Simulation summary

Mo4S3Se5 [P3m1], P3m1 order with 25% unlike pairs; LDA (remark: doubtful: it includes the strain energy of another functional's geometry); energy relative to the P3m1 ordering with 15% unlike pairs 1.312 meV/atom